According to r2SCAN + Landauer transport, Si at the Σ13 (320)[001] symmetric tilt grain boundary in fcc Cu (substituting for Cu, 1.45 solute atoms per nm²) (remark: this method missed its lab check on pure metals' clean boundaries; may not be converged) has an additional specific resistance due to the solute of 0.072 fΩ m², a specific resistance of 0.189 fΩ m², a 1 − T̄ (T̄ = mean electron transmission probability) of 18.1 % and a conductance per area from the Landauer formula of 0.9551 ×10¹⁵ S/m².
At the LAK + Landauer transport level, Ru-site Al in the Σ5 (210)/[001] symmetric tilt GB of RuAl with the CsCl structure (areal solute density 2.51 atoms/nm²) (remark: the same calculation in r2SCAN missed its lab check on pure metals' clean boundaries; may not be converged) shows an additional specific resistance due to the solute of 0.72 fΩ m², a specific resistance of 2.67 fΩ m², a 1 − T̄ (T̄ = mean electron transmission probability) of 78.0 % and a conductance per area from the Landauer formula of 0.2924 ×10¹⁵ S/m².
According to PBEsol + Landauer transport, interstitial F at the Σ9 (221)[1-10] symmetric tilt grain boundary in CsCl-type NiAl (4.06 solute atoms per nm²) (remark: the same calculation in r2SCAN missed its lab check on pure metals' clean boundaries; a lower structure may exist; may not be converged) has an additional specific resistance due to the solute of 0.45 fΩ m², a specific resistance of 1.51 fΩ m², a 1 − T̄ (T̄ = mean electron transmission probability) of 61.7 % and a conductance per area from the Landauer formula of 0.4082 ×10¹⁵ S/m².
According to LAK + Landauer transport, interstitial N at the Σ3 (112)[1-10] symmetric tilt grain boundary in L12 Al3Sc (1.22 solute atoms per nm²) (remark: the same calculation in r2SCAN missed its lab check on pure metals' clean boundaries; may not be converged) has an additional specific resistance due to the solute of 0.21 fΩ m², a specific resistance of 1.98 fΩ m², a 1 − T̄ (T̄ = mean electron transmission probability) of 52.6 % and a conductance per area from the Landauer formula of 0.2657 ×10¹⁵ S/m².